compound & space group & functional & lowest ω$_{opt}$(Γ) (< 0 if imaginary) [cm^-1] \\
\hline
AlTi$_4$SiC$_2$ & P$\bar{6}$m2, no. 187 & PET-OMat-S (machine-learned potential) & 103.9 \\
GdSbO$_4$ & P2/c, no. 13 & PET-OMat-S (machine-learned potential) & 94.35 \\
AlCu$_2$Ti$_3$ & P4/mmm, no. 123 & HSE06 hybrid DFT & 97.35 \\
Rh5Ni3 & I-4m2 & MACE-MPA-0 (machine-learned potential) & 119.1 \\
Li$_3$RhLa$_4$ & Pmm2, no. 25 & DFT (PBEsol) & 23.02 \\
LuCe$_3$Te$_2$SeS & Pm, no. 6 & MACE-MPA-0 (machine-learned potential) & 56.96 \\
Rh3Cu2 & R-3m & PET-OMAD-S (machine-learned potential) & 84.21 \\
Ir3RhAl4 & P2/m & PET-MAD-S 1.6 (machine-learned potential) & 80.18 \\
GaAuNa$_2$F$_6$ & C2/m, no. 12 & DFT (PBEsol) & 48.75 \\
Al$_3$CuCo$_2$ & P3m1, no. 156 & SevenNet-0 (machine-learned potential) & 50.61 \\
Al$_2$RuB$_2$ & P4/mbm, no. 127 & SevenNet-0 (machine-learned potential) & 150.3 \\
Pt$_4$LiCa$_2$Ge$_3$ & P$\bar{4}$m2, no. 115 & MACE-MPA-0 (machine-learned potential) & 40.19 \\